Calculated properties

monoclinic CaInGe (space group C2/m); PBEsol; V/N: 23.8 A^3/atom